Computed values

* gallium nitride (GaN) in P63mc, Si on N's site at the extrinsic stacking fault on (0001), net charge -1 e: HSE06 on r2SCAN geometries (remark: not checked against measurements) segregation energy (on the site nearest the fault plane, negative if bound, from the side of the polar fault on which the guest's energy is lower) -0.054 eV, segregation energy (on the lowest site near the fault, negative if bound, from the side of the polar fault on which the guest's energy is lower) -0.082 eV
* Si occupying a single Zr vacancy 4.3 Å below the ZrSi2(021) surface with Si termination, axes c < a < b: RPBE on rescaled rev-vdW-DF2 geometries (remark: the same calculation in rev-vdW-DF2 missed its lab check on pure metals; reference state: metastable, as a structure with a displaced host atom lies lower) segregation energy (from the like site 4.6 Å deep, negative if this site is favored) 0.01 eV
* boron nitride (BN) in F-43m, S on N's site at the intrinsic stacking fault on (111), net charge +1 e: r2SCAN meta-GGA (remark: not checked against measurements) segregation energy (on the site nearest the fault plane, negative if bound, from the side of the polar fault on which the guest's energy is lower) -0.092 eV, segregation energy (on the lowest site near the fault, negative if bound, from the side of the polar fault on which the guest's energy is lower) -0.118 eV
* ruthenium (Ru) in P63/mmc, Sb on Ru's site at the top of the slip by 1/3[1-100] on (0001): PBEsol on r2SCAN geometries (remark: not checked against measurements; the reference site may not be converged) segregation energy (on the site nearest the fault plane, negative if bound) -0.805 eV
* one Zn atom filling a single Co vacancy 0.9 Å beneath the Co/Si-terminated (100) facet of CoSi, structural relaxation displaces zinc from the site: RPBE on rescaled rev-vdW-DF2 geometries (remark: the same calculation in rev-vdW-DF2 missed its lab check on pure metals) segregation energy (from the like site 4.3 Å deep, negative if this site is favored) -1.11 eV
* Cu in Fm-3m, La on Cu's site at the coherent twin boundary on (111): r2SCAN meta-GGA (remark: not checked against measurements) segregation energy (on the site nearest the fault plane, negative if bound) -0.048 eV, segregation energy (on the lowest site near the fault, negative if bound) -0.059 eV
* silicon carbide (SiC) in P63mc, Se on Si's site at the double Shockley stacking fault (6,2) on (0001), 4H polytype, Zhdanov notation read towards the Si face, charge state 0: r2SCAN (VASP) (remark: not checked against measurements; a lower structure may be missing) segregation energy (on the site nearest the fault plane, negative if bound, from the bulk's cubic site) 0.039 eV, segregation energy (on the lowest site near the fault, negative if bound, from the bulk's cubic site) 0.034 eV
* Si in Fd-3m, B on Si's site at the intrinsic stacking fault on (111), charge -1: r2SCAN (VASP) (remark: not checked against measurements; may be wrong, to judge by measurements) segregation energy (on the site nearest the fault plane, negative if bound) 0.061 eV, segregation energy (on the lowest site near the fault, negative if bound) 0.002 eV
* IrAl in Pm-3m, Nb on Ir's site at the antiphase boundary on (110), fault vector 1/2[1-11], slid laterally off the ideal configuration: PBEsol on r2SCAN geometries (remark: not checked against measurements; the guest's magnetic state differs between sites) segregation energy (on the site nearest the fault plane, negative if bound) -0.820 eV
* gallium arsenide (GaAs) in F-43m, Be on Ga's site at the intrinsic stacking fault on (111), net charge -1 e: HSE06 on r2SCAN geometries (VASP) (remark: not checked against measurements; uncertain by about 0.005 eV from the potential step across the fault) segregation energy (on the site nearest the fault plane, negative if bound, from the side of the polar fault on which the guest's energy is lower) 0.038 eV, segregation energy (on the lowest site near the fault, negative if bound, from the side of the polar fault on which the guest's energy is lower) 0.015 eV
* scandium trialuminide (Al3Sc) in Pm-3m, Co on Al's site at the superlattice intrinsic stacking fault on (111), 1/3[-1-12] translation across the fault plane: r2SCAN meta-GGA (remark: not checked against measurements) segregation energy (on the site nearest the fault plane, negative if bound) -0.241 eV, change in the fault energy per 1% of sites (estimated for a dilute random solution) -7.8 mJ/m²
* molybdenum (Mo) in Im-3m, interstitial N at the coherent twin boundary on (112): PBEsol on r2SCAN geometries (remark: not checked against measurements; may not be converged with the cell's size) segregation energy (on the lowest site in the fault, negative if bound) -1.372 eV
* tungsten disilicide (WSi2) in I4/mmm, Cu on W's site at the stacking fault on (110), 1/4[1-11] translation across the fault plane: RPBE on r2SCAN geometries (remark: not checked against measurements) segregation energy (on the site nearest the fault plane, negative if bound) 0.418 eV, segregation energy (on the lowest site near the fault, negative if bound) -0.286 eV
* Mg replacing one Ni atom in the topmost atomic layer of the Ni-terminated (100) surface of δ-Ni2Si, b < a < c setting: BEEF-vdW on rescaled rev-vdW-DF2 geometries (remark: the same calculation in rev-vdW-DF2 missed its lab check on pure metals; run without spin, though it may be magnetic) segregation energy (from the like site 4.4 Å deep, negative if this site is favored) -1.32 eV
* titanium disilicide (TiSi2) in Fddd, O on Si's site at the stacking fault on (001), displacement vector 1/4[110], lattice parameters b < a < c: r2SCAN meta-GGA (remark: not checked against measurements; the reference site may not be converged; a lower structure may be missing) segregation energy (on the site nearest the fault plane, negative if bound) -0.214 eV
* rhodium (Rh) in Fm-3m, Al on Rh's site at the intrinsic stacking fault on (111): RPBE on r2SCAN geometries (remark: not checked against measurements) segregation energy (on the site nearest the fault plane, negative if bound) -0.134 eV
* nickel monoaluminide (NiAl) in Pm-3m, Ti on Al's site at the antiphase boundary on (112), 1/2[11-1] translation across the fault plane: RPBE on r2SCAN geometries (remark: not checked against measurements) segregation energy (on the site nearest the fault plane, negative if bound) -0.187 eV
* platinum (Pt) in Fm-3m, La on Pt's site at the coherent twin boundary on (111): PBEsol on r2SCAN geometries (remark: not checked against measurements) segregation energy (on the site nearest the fault plane, negative if bound) -0.186 eV, segregation energy (on the lowest site near the fault, negative if bound) -0.255 eV
* Al in Fm-3m, Sn on Al's site at the intrinsic stacking fault on (111): RPBE on rescaled r2SCAN geometries (VASP) (remark: not checked against measurements) segregation energy (on the site nearest the fault plane, negative if bound) -0.089 eV
* aluminum nitride (AlN) in P63mc, Si on Al's site at the inversion domain boundary of the type IDB* on (10-10), net charge +1 e: PBEsol on r2SCAN geometries (remark: not checked against measurements) segregation energy (on the site nearest the fault plane, negative if bound) 0.038 eV, segregation energy (on the lowest site near the fault, negative if bound) -0.093 eV
* niobium (Nb) in Im-3m, Sb on Nb's site at the top of the slip by 1/2[1-11] on (110): RPBE on r2SCAN geometries (remark: not checked against measurements) segregation energy (on the site nearest the fault plane, negative if bound) -0.077 eV
* Ag in Fm-3m, Bi on Ag's site at the top of the slip by 1/6[11-2] on (111): RPBE on r2SCAN geometries (remark: not checked against measurements) segregation energy (on the site nearest the fault plane, negative if bound) -0.080 eV
* Cl in place of one Ti atom 2.2 Å below the TiN(100) surface, structural relaxation displaces chlorine from the site: r2SCAN+rVV10 on rescaled rev-vdW-DF2 geometries (remark: the same calculation in rev-vdW-DF2 missed its lab check on pure metals; metastable, as the impurity lies over 1 eV lower away from the site; reference state: run without spin, though it may be magnetic) segregation energy (from the like site 4.2 Å deep, negative if this site is favored) 0.81 eV
* gallium antimonide (GaSb) in F-43m, Cd on Ga's site at the antiphase boundary on (110), net charge -1 e: HSE06 on r2SCAN geometries (VASP) (remark: not checked against measurements) segregation energy (on the site nearest the fault plane, negative if bound) 0.281 eV, segregation energy (on the lowest site near the fault, negative if bound) -0.030 eV